First-principles data

Compound	Space group	Case	Method	Remark	Result
As2 Br3 Ca6 Cl3	Pmmm, no. 47	-4.5% (001) biaxial strain, out-of-plane dimension fixed	PBEsol	-	harmonic mean of the directional hole effective masses 0.312 m_0; strain energy per atom 45.98 meV/atom; mean in-plane stress (negative in compression) -6.476 GPa
alpha-V2O5	Pmmn	+3% biaxial strain in the (100) plane	r²SCAN	-	harmonic mean of the directional hole effective masses 3.367 m_0; strain energy per atom 7.150 meV/atom; mean in-plane stress (negative in compression) 3.028 GPa
sulvanite Cu3VS4	P-43m, no. 215	-	WC	-	harmonic mean of the directional hole effective masses 0.689 m_0
O6 Sn1 Sr2 Ti1	Amm2, no. 38	-	r²SCAN	-	harmonic mean of the directional hole effective masses 1.194 m_0
α-quartz SiO2	P3121	-	PBEsol	doubtful	harmonic mean of the directional hole effective masses 3.295 m_0
Ag2 Nb1 O6 Ta1	R3, no. 146	+4.5% (0001) biaxial strain, out-of-plane dimension fixed	optB86b-vdW	doubtful	harmonic mean of the directional hole effective masses 2.939 m_0
ordered Ge0.2Si0.8C	P3m1, no. 156	-	optB88-vdW	-	harmonic mean of the directional hole effective masses 0.564 m_0
O6 Si2 Ti1	C2, no. 5	uniaxial strain ∥ [010]: +1.6%, transverse dimensions constant	PBEsol	-	harmonic mean of the directional hole effective masses 2.696 m_0
Br1 I1 Sn1	-	2D form	PBEsol	-	harmonic mean of the directional hole effective masses 1.059 m_0; in-plane ⟨Y_2D⟩ 15.33 N/m
O6 Pb1 Sb2	R-3m, no. 166	-	PBE	doubtful	harmonic mean of the directional hole effective masses 2.720 m_0
ZrSn3C4	P-43m	+1.5% uniaxial strain along [001]	RPBE	doubtful	harmonic mean of the directional hole effective masses 0.716 m_0
Al1 N1 O4	P3221, no. 154	-	PBEsol	doubtful	harmonic mean of the directional hole effective masses 5.736 m_0
WO3	P1	-1.5% biaxial strain in the (001) plane	BLYP	-	harmonic mean of the directional hole effective masses 2.606 m_0
Ge2 O6 Ti1 Zr1	P4/mmm, no. 123	-	LDA	doubtful	harmonic mean of the directional hole effective masses 1.552 m_0
Al1 O6 Sr2 Ta1	P4/mmm, no. 123	-	PW91	doubtful	harmonic mean of the directional hole effective masses 1.248 m_0
Al2 Bi1 O6 Y1	I-42m, no. 121	-	PBE	doubtful	harmonic mean of the directional hole effective masses 1.553 m_0
LaScAl2O6	P-3m1	+0.5% biaxial strain in the (10-10) plane	PBE	-	harmonic mean of the directional hole effective masses 1.725 m_0; strain energy per atom 0.400 meV/atom; mean in-plane stress (negative in compression) 1.078 GPa
Na2 Nb1 O6 Ta1	P4/mmm, no. 123	-	RPBE	doubtful	harmonic mean of the directional hole effective masses 1.674 m_0
SnGeSe4	I-4	+1.5% biaxial strain in the (001) plane, other dimensions held	PBE	-	harmonic mean of the directional hole effective masses 0.536 m_0; strain energy per atom 0.834 meV/atom; mean in-plane stress (negative in compression) 0.319 GPa
Ga1 In1 S1 Se1	-	2D form, isotropic in-plane strain of +1%	GLLB-SC	-	harmonic mean of the directional hole effective masses 2.942 m_0
Br1 Cs1 Ge1 I2	Pmmm, no. 47	uniaxial strain ε = +2% along [100]	GLLB-SC	-	harmonic mean of the directional hole effective masses 0.421 m_0
ZrGeSiO6	P2	-	LDA	doubtful	harmonic mean of the directional hole effective masses 2.622 m_0
Ge1 Se2	Fdd2, no. 43	+2.25% (001) biaxial strain	PBE	doubtful	harmonic mean of the directional hole effective masses 3.095 m_0
ordered Na0.75Li0.25S	P-3m1, no. 164	+1.2% (0001) biaxial strain	PBEsol	doubtful	harmonic mean of the directional hole effective masses 1.213 m_0